Computed values

Within DFT (r2SCAN), an O atom (bonded to 3 Ga; 2.72 Å from the defect) at an O vacancy (charge +2; the missing O was bonded to 1 In and 2 Ga; nearest metals In at 2.1 Å, Ga at 2.6 Å, Ga at 2.7 Å, Ga at 2.8 Å and Zn at 3.0 Å) in InGaZnO4 in the amorphous phase (remark: not checked against measurements; a learned potential made the glass; includes a lasting rearrangement of the glass; without the cell's charged background, about 0.2 eV higher per unit of positive charge; with the core hole its sign may differ) is found to have an initial-state O 1s core-level binding energy shift relative to the O average in the defect-free film of -0.02 eV and an initial-state O 1s core-level binding energy shift relative to the same atom in the defect-free structure of -0.15 eV.